Calculated properties

Task: estimate the r2SCAN+rVV10 result for a short-circuited TiN(111)/Al0.67Sc0.33N(0001)/TiN(111) capacitor with a wurtzite film and Ti-terminated electrodes (8 cation planes thick, ordered alloy with zigzag chains of the rarer cation, rock-salt TiN strained to fit the film, single domain, with In in place of all the outermost cations at its top interface, polarized toward the top interface) (remark: not checked against measurements; the electrode is strained by up to 5.6%; an interface reacted).
Answer: out-of-plane polarization in the film's middle as a share of the bulk's 102 %